Computed values

B3LYP-D4/C-PCM with no outer waters predicts that the aqueous species Pb(C2O4)2²⁻ (distorted pyramidal, with the ion at the apex, singlet, ligand bound by 4 carboxyl O; ligand, in any protonation state: oxalate) has a shortest bond length from Pb to the ligand's carboxyl O of 2.386 Å and a longest bond length from Pb to the ligand's carboxyl O of 2.475 Å.